Q: What does r2SCAN give for Li on Ga's site next to Si on Ga's site in beta-Ga2O3 (C2/m) (in its lowest form at each charge) (remark: the supercell may bias an open shell's anisotropy; not checked against measurements)?
A: The strain derivative of the formation energy in charge state 0 under tensile biaxial strain in the (001) plane is 13 meV/% and the strain coefficient of the formation energy for uniaxial stress along [100], tension positive, charge state q = 0 is -19 meV/%.

Task: estimate the HSE06 result for the carbon-lanthanum pair (C_O–La_Hf) in ferroelectric orthorhombic HfO2 (ground-state configuration in each charge state) (remark: the supercell may bias an open shell's anisotropy; not checked against measurements).
Answer: strain derivative of the formation energy in charge state 0 under tensile biaxial strain in the (001) plane -259 meV/% and strain coefficient of the formation energy for uniaxial stress along [100], tension positive, charge state q = 0 -138 meV/%